compound; symmetry; functional; remark; calculated E_onset − Eg [eV]; absorption threshold for vertical transitions at α = 10 μm⁻¹ [eV]; α_dir(589 nm) [per μm]; maximum theoretical PV efficiency for a 0.5-micrometer-thick absorber (direct absorption only) [%]
As2 Cu1 K2 Rb3; #166; r2SCAN+rVV10 shifted to the HSE06 gap; -; 0.69; 2.65; 0.82; 14.7
Bi3 K3 S8 Zr1; #166; r2SCAN+rVV10 shifted to the HSE06 gap; -; 0.30; 2.87; 0.00; 5.8
C₁₄H₉Cu₂N₅S₂; #2; r2SCAN+rVV10 shifted to the HSE06 gap; -; 0.06; 3.54; 0.00; 16.3
Cu1 Na1 Pb1 S2; #13; r2SCAN shifted to the HSE06 gap; -; 1.04; 3.39; 0.00; 3.9
Au1 P1 S2; #8; r2SCAN+rVV10 shifted to the HSE06 gap; -; 0.23; 1.48; 34; 24.7
Cu1 Mo2 O8 Y1; #1; r2SCAN shifted to the HSE06 gap; -; 0.27; 2.43; 2.8; 18.8
Ag1 O8 V3; #164; r2SCAN shifted to the HSE06 gap; -; 0.15; 2.25; 1.4; 19.6
Hf1 In3 Se8 Y3; #166; r2SCAN+rVV10 shifted to the HSE06 gap; -; 1.18; 2.30; 5.3; 7.6
Co1 F8 Na1 Ni2; #65; r2SCAN+U shifted to the HSE06 gap; -; 0.25; 4.21; 0.00; 5.4
Bi2 S2 Te1; #160; r2SCAN shifted to the HSE06 gap + spin-orbit coupling; -; 0.07; 1.30; 45; 9.7
Sr2Pb2EuCu3O8; P4/mmm; r2SCAN shifted to the HSE06 gap; -; 0.00; 2.14; 4.0; 23.4
Fe1 Li2 O3; #12; r2SCAN+U shifted to the HSE06 gap; -; 0.13; 3.22; 0.00; 13.4
Br5 Fe1 Pb1; #15; r2SCAN+U+rVV10 shifted to the HSE06 gap; -; 0.07; 2.42; 3.8; 26.3
Cr1 Na2 S6 Ti2; #12; r2SCAN shifted to the HSE06 gap; -; 0.26; 1.69; 14; 25.5
Cd1 Ho1 O4 Rh1; #74; r2SCAN shifted to the HSE06 gap; 4f levels left out; 0.96; 3.30; 0.11; 6.1
Au1 P1 Sr2; #11; r2SCAN+rVV10 shifted to the HSE06 gap; -; 0.20; 1.69; 27; 28.2